Calculated properties

Pt (platinum) (I4/mmm), substitutional Be impurity (BePt), 1 out of 36 by r2SCAN -> substitution energy -1.23 eV
galena (lead(II) sulfide), Mg substitutional on Pb (MgPb), 1 out of 16 by PBEsol -> substitution energy -1.31 eV